Calculated properties

hexagonal WSi2 in #194 | r²SCAN+D4 | formation energy: 0.0 eV/atom [observed: WSi2 (I4/mmm): formation enthalpy = -0.317 eV/atom]
NaMg4V3O12 in I-42d | DFT (r2SCAN) | formation energy: -2.8 eV/atom
27R-SiC | DFT (r2SCAN) | formation energy: -0.3 eV/atom [observed: SiC (phase not stated): formation enthalpy = -0.338 eV/atom (298 K)]
orthorhombic NbReSe4 in #51 | HSE06+D3 | formation energy: -0.8 eV/atom
rhombohedral Al2SiO5 in #155 | DFT (r2SCAN) | formation energy: -3.2 eV/atom [observed: Al2SiO5 (phase not stated): formation enthalpy = -619.5 kcal/mol (298 K)]
rhombohedral LaRh4Sn3Sb9 in #146 | r²SCAN+rVV10 | formation energy: -0.6 eV/atom
FeCrF6 in R-3 | r²SCAN+U | formation energy: -2.8 eV/atom
tetragonal PtSe in #84 | hybrid DFT (HSE06) | formation energy: -0.5 eV/atom